{"formula": "quartz (silicon(IV) oxide)", "sg": "#154", "case": "P substitutional on O, ground-state structure at each charge state q", "xc": "DFT-r2SCAN", "remark": "the spin is unsure; not checked against measurements", "transition level ε(+/0) measured from the VBM [eV]": 1.44, "pressure coefficient of ε(+1/0) − EV [meV/GPa]": 32, "linear pressure coefficient of E_CBM − ε(+1/0) [meV/GPa]": 61}
{"formula": "O-vacancy defect in amorphous InGaZnO4", "case": "number of atoms: 168, sample index: 1", "xc": "DFT-r2SCAN", "remark": "a learned potential made the glass; not checked against measurements", "mean energy over all O sites relative to the most stable form found, charge +2, each only locally relaxed [eV]": 1.65, "σ(E) across all O sites, charge state +2, local relaxation only [eV]": 0.68}
{"formula": "the reaction BCl3* → BCl2* + Cl* on Ru(0001)", "xc": "harmonic transition-state theory on r2SCAN+rVV10//rev-vdW-DF2", "remark": "the same calculation in rev-vdW-DF2 missed its lab check on barriers", "log10 of the forward rate constant in s⁻¹ at 200 °C": 12.4, "log10 of the forward rate constant in s⁻¹ at 300 °C": 12.5, "log10 of the forward rate constant in s⁻¹ at 400 °C": 12.5, "log₁₀(k_−1/s⁻¹), reverse step, per site with θ = 1 for each reacting adsorbate, T = 300 °C": 3.6, "log10 of the reaction probability per gas-surface collision at 300 °C": 0.0}
{"formula": "molybdenum (Mo)", "sg": "#229", "case": "fully relaxed (110)[1-10] shear deformation", "xc": "DFT-r2SCAN", "small-strain shear modulus [GPa]": 162}
{"formula": "hydroxylated (-111) face of monoclinic-phase HfO2 bearing 2.3 terminal and 2.3 bridging OH groups per square nanometer", "case": "O atom (in C4H13HfN2O; bonded to H and Hf) of the adsorbed product of the step O-Hf(NMe2)3* + H2O → O-Hf(NMe2)2(OH)* + HNMe2 (earlier: Hf(NMe2)4 binds at O-H and loses NMe2 as HNMe2), θ = 0.76 nm⁻²", "xc": "HSE06 ΔSCF on r2SCAN+rVV10 geometries", "remark": "its lab check passed, but had no case like this; the product may have lower forms", "O 1s BE (vs. E_vac of the adsorbate-free surface, one-point calibration to experiment) [eV]": 536.66, "O 1s binding energy shift relative to the substrate peak [eV]": 1.47}
{"formula": "Si(100)-(2×1):F with one F on each dimer atom", "case": "etch step (*Si)2(*SiF)GeF + HF(g) → (*Si)2GeF2 + *SiHF (HF breaking the Ge-Si dimer bond; Ge in place of the reacting Si atom), 1.18 nm² supercell", "xc": "r2SCAN+rVV10", "Ge-F separation at the saddle point (bond formed in the reaction) [Å]": 2.09, "Si-H separation at the saddle point (bond formed in the reaction) [Å]": 2.11, "F-H separation at the saddle point (bond broken in the reaction) [Å]": 1.01, "Ge-Si separation at the saddle point (bond broken in the reaction) [Å]": 3.14, "lower bound on the imaginary-mode wavenumber of the transition state [cm-1]": 226}